We ran PET-OMAD-S (machine-learned potential) on LaAgSn in F-43m and found that its formation energy from the elements is -0.6 eV/atom.

We ran SCAN on Cd2Mg2STe3 in P3m1 and found that its average volume per atom is 31 Å3/atom.

When AlTaPt2 in Pmm2 is calculated with LDA (remark: doubtful: it includes the strain energy of another functional's geometry), the formation energy from the elements is -0.7 eV/atom.

When Cs2KRuH6 in Fm-3m is calculated with r²SCAN+rVV10 (remark: doubtful: the result may have an error that comes from the set-up or the analysis), the largest on-site spin moment is 0.637 μ_B.

We ran LDA on NbSi in P213 and found that its density of states within about 0.2 eV of the Fermi energy is 0.531 states/eV per atom.

When C15 TiCo2 in Fd-3m (+1.8% shear strain between [001] and [110]) is calculated with HSE06, the lowest optical-branch frequency at the BZ center (negative for an imaginary mode) is -91.58 cm⁻¹.

We ran GW (G0W0@r²SCAN) on ordered LiCl0.5I0.5 in I-42d (biaxial ε∥ = -3%, (001) plane) and found that its calculated smallest valence-to-conduction band gap at the same k-point is 7.082 eV.

When HfRhSi2 in Pmn21 (at the lattice parameters of HfNiSi2) is calculated with r²SCAN+rVV10, the calculated band-gap energy is 0.0 eV.